| formula | symmetry | system | method | remark | principal ²⁷Al hyperfine coupling of smallest magnitude [MHz] | ²⁷Al principal hyperfine constant A_ii (middle in magnitude) [MHz] | largest-magnitude principal value of the ²⁷Al hyperfine tensor [MHz] |
|---|---|---|---|---|---|---|---|
| wurtzite AlN | P63mc | Hf on Al's site next to Zr on Al's site, charge -1, spin 1/2, about Cs symmetry, nucleus: Al with 4 N at 1.85 to 1.90 Å, 4.12 Å from the atom with the most spin, mean of 2 alike | HSE06 hybrid DFT | the isotropic part lacks core polarization | -0.94 | -5.73 | -5.93 |